Calculations on a sheet of As2STe2 with DFT (PBE) (remark: doubtful) yield a directional harmonic mean hole mass ⟨1/m_h*⟩⁻¹ of 0.435 m_e.